formula	symmetry	method	remark	highest zone-center phonon frequency [cm-1]
CdBeZn2S4	I-42m	PET-OMat-S (machine-learned potential)	without LO-TO splitting	509